Compound	Space group	Functional	Remark	Result
Cd3Mg3S4Te2	P3m1	MACE-MPA-0 (machine-learned potential)	-	G_VRH 14.76 GPa; modulus of elasticity (Hill average) 39.79 GPa; C11 63.63 GPa; C12 35.75 GPa; C13 29.57 GPa; C33 76.31 GPa
AgCu2Ni	P4mm	EAM (force field)	-	G_VRH 29.15 GPa; modulus of elasticity (Hill average) 80.53 GPa; C11 150.2 GPa; C12 71.75 GPa; C13 111.9 GPa; C33 143.1 GPa
Mg3N2Sb2Sr3	Fmmm	PET-OMat-S+D3(BJ) (machine-learned potential)	-	G_VRH 45.08 GPa; modulus of elasticity (Hill average) 108.9 GPa; max. Γ phonon freq. (computed cell) 415.6 cm^-1; isotropic Poisson ratio (VRH) 0.208; isotropic aggregate V_P 5.127 km s⁻¹; polycrystalline transverse sound velocity 3.113 km s⁻¹
AsGe2P2SbZn2	P1	PET-OMat-S (machine-learned potential)	-	G_VRH 37.94 GPa; modulus of elasticity (Hill average) 93.90 GPa; max. Γ phonon freq. (computed cell) 346.1 cm^-1; energy relative to the composition-weighted average of ZnGePAs and ZnGePSb in their Cc forms 10.04 meV atom⁻¹; isotropic Poisson ratio (VRH) 0.238; isotropic aggregate V_P 4.808 km s⁻¹
AsBaGe3Sr3	Pmm2	PET-MAD-S 1.6 (machine-learned potential)	-	G_VRH 24.67 GPa; modulus of elasticity (Hill average) 61.17 GPa; isotropic Poisson ratio (VRH) 0.240; isotropic aggregate V_P 3.866 km s⁻¹; polycrystalline transverse sound velocity 2.262 km s⁻¹; Debye temperature from elastic wave velocities 240.8 K
CuF5Rb2	P4/mmm	SevenNet-l3i5 (machine-learned potential)	not the ground state	G_VRH 11.21 GPa; modulus of elasticity (Hill average) 28.56 GPa; C11 34.93 GPa; C12 4.64 GPa; C13 16.29 GPa; C33 59.12 GPa
Ag4ScY	Cmmm	PET-OMat-S (machine-learned potential)	-	G_VRH 30.60 GPa; modulus of elasticity (Hill average) 81.24 GPa; isotropic Poisson ratio (VRH) 0.327; isotropic aggregate V_P 3.939 km s⁻¹; polycrystalline transverse sound velocity 1.995 km s⁻¹; Debye temperature from elastic wave velocities 243.9 K
SrLu2S4	Fd-3m	GGA-PBEsol	-	G_VRH 9.41 GPa; modulus of elasticity (Hill average) 26.85 GPa; C11 64.12 GPa; C12 60.00 GPa; C44 22.44 GPa
Cd3Hg3Se2Te4	C222	PET-MAD-S 1.6+D3(BJ) (machine-learned potential)	-	G_VRH 12.60 GPa; modulus of elasticity (Hill average) 34.45 GPa; max. Γ phonon freq. (computed cell) 172.5 cm^-1; energy relative to the composition-weighted average of Hg3SeTe2 and Cd3SeTe2 in their I-4m2 forms 0.668 meV atom⁻¹; isotropic Poisson ratio (VRH) 0.367; isotropic aggregate V_P 2.970 km s⁻¹
Hf2Pt2Se7Te	P3m1	rVV10	-	G_VRH 23.37 GPa; modulus of elasticity (Hill average) 58.74 GPa; C11 120.0 GPa; C12 33.66 GPa; C13 21.24 GPa; C33 35.99 GPa
HgI4Mg2	R-3m	vdW-DF2	-	G_VRH 6.34 GPa; modulus of elasticity (Hill average) 16.30 GPa; C11 33.86 GPa; C12 11.96 GPa; C13 4.84 GPa
Al2Au2BaMg	P-3m1	PET-MAD-S 1.6 (machine-learned potential)	-	G_VRH 30.68 GPa; modulus of elasticity (Hill average) 79.63 GPa; C11 132.3 GPa; C12 54.38 GPa; C13 31.11 GPa; C33 102.6 GPa
AuNi2	I4/mmm	EAM (force field)	-	G_VRH 26.70 GPa; modulus of elasticity (Hill average) 75.04 GPa; max. Γ phonon freq. (computed cell) 239.1 cm^-1; isotropic Poisson ratio (VRH) 0.405; isotropic aggregate V_P 3.541 km s⁻¹; polycrystalline transverse sound velocity 1.414 km s⁻¹
AlAuHf	P-6m2	PET-MAD-S 1.6 (machine-learned potential)	-	G_VRH 65.36 GPa; modulus of elasticity (Hill average) 170.3 GPa; E − E(F-43m) -70.03 meV atom⁻¹; isotropic Poisson ratio (VRH) 0.302; isotropic aggregate V_P 4.308 km s⁻¹; polycrystalline transverse sound velocity 2.292 km s⁻¹
InLuRb2S4	P2/m	SevenNet-l3i5 (machine-learned potential)	-	G_VRH 22.81 GPa; modulus of elasticity (Hill average) 58.08 GPa; isotropic Poisson ratio (VRH) 0.273; isotropic aggregate V_P 3.962 km s⁻¹; polycrystalline transverse sound velocity 2.214 km s⁻¹; Debye temperature from elastic wave velocities 246.9 K
Ag2ThBr6	P-31m	BEEF-vdW	-	G_VRH 4.16 GPa; modulus of elasticity (Hill average) 11.14 GPa; C11 22.33 GPa; C12 11.61 GPa; C13 5.83 GPa